Crystal  Symmetry  Case  Functional  Calculated band gap [eV]  lab value
ordered CdTe0.75Se0.25  P-43m, no. 215  -  HSE06@PBE  1.32  -
AgKBr2  P-3m1, no. 164  -  r²SCAN  2.83  -
Cd8S4Te3Se  P3m1  -  HSE06@PBE  0.85  -
Co  Fm-3m  (001) surface, 5.2 Å film  PBEsol  0.00  bulk Co (A1, Fm-3m): band gap 0 eV (metallic, no gap)
ScLi(100) surface  P4/nmm, no. 129  d_slab = 8.0 Å  BLYP  0.00  -
GeSi5  P3m1, no. 156  -  HSEsol  1.08  -
ordered LiTa0.5Nb0.5O3  R3, no. 146  -  r²SCAN  3.91  -
B20 rhodium silicide(001) surface  -  d_slab = 7.1 Å  r²SCAN  0.00  -